Task: estimate the ωB97M-V//ωB97X-D3(BJ) result for the gas-phase dissociative electron attachment e⁻ + SnH2(NMe2)2 → SnH(NMe2)2⁻ + H (remark: not checked against measurements).
Answer: thermodynamic threshold (T = 0 K) 0.92 eV

Task: estimate the r²SCAN+rVV10//rev-vdW-DF2 result for the bond scission step Si(CH3)3(OC(CF3)(CHC(CF3)(O)))(ad) → Si(CH3)2(OC(CF3)(CHC(CF3)(O)))(ad) + CH3(ad) at the (0001) face of Ru (remark: the same calculation in rev-vdW-DF2 missed its lab check).
Answer: E_a from the adsorbed reactant 0.89 eV and E_TS relative to the gas-phase reactant -2.64 eV

Task: estimate the ωB97M-V/SMD//B3LYP-D4 result for H3O⁺-mediated Ga–As bond hydrolysis in GaCl2(H2O)–AsH2 (GaAs cluster model) in aqueous solution (explicit solvation by 3 extra waters, 1 molar etchant, hydrolytic mechanism) (remark: this method missed its lab check; the change with temperature is unreliable; the metal has fewer neighbors than in many solids, so may react far more easily than its film; the metal may hold too few waters; ωB97M-V's barriers on metals are below measured ones).
Answer: Gibbs free energy barrier at 80 °C (largest rise from the reactants or any preceding minimum) 78.3 kJ/mol, base-10 logarithm of the per-bond Eyring rate in s⁻¹ at 80 °C and an etchant concentration of 1 mol L⁻¹ 1.3, Gibbs free energy barrier at 160 °C (largest rise from the reactants or any preceding minimum) 95.0 kJ/mol and base-10 logarithm of the per-bond Eyring rate in s⁻¹ at 160 °C and an etchant concentration of 1 mol L⁻¹ 1.5

Task: estimate the PBE0-D3(BJ)//ωB97X-D3(BJ) result for the gas-phase oxidative addition Ru(CH3)Cp(CO) + Si2H6 → Ru(SiH3)2(CH3)Cp(CO) (remark: the same calculation in ωB97M-V missed its lab check on transition metals' reaction enthalpies).
Answer: heat of reaction ΔH at 298 K -188.4 kJ/mol